Within r2SCAN+rVV10, a shorted capacitor of polar (Pca21) ZrO2 (001) between RuAl(110) electrodes (8 cation planes thick, CsCl-type RuAl strained to fit the film, abrupt single-domain model, polarization counted from cubic fluorite, polarized from bottom to top, with one O moved from the film's outermost layer into the electrode at the bottom interface, one per 80 Å², neutral cell) (remark: not checked against measurements) is found to have a distance between the vacant site and its nearest Zr neighbour in the relaxed structure of 2.24 Å, a distance between the vacant site and its nearest Ru neighbour in the relaxed structure of 1.95 Å, a distance between the vacant site and its nearest O neighbour in the relaxed structure of 2.46 Å, a distance between the vacant site and its nearest Al neighbour in the relaxed structure of 1.96 Å, an optimised nearest-neighbour separation of the displaced oxygen from ruthenium of 2.12 Å and a distance from the moved O to the nearest O (after relaxation) of 2.65 Å.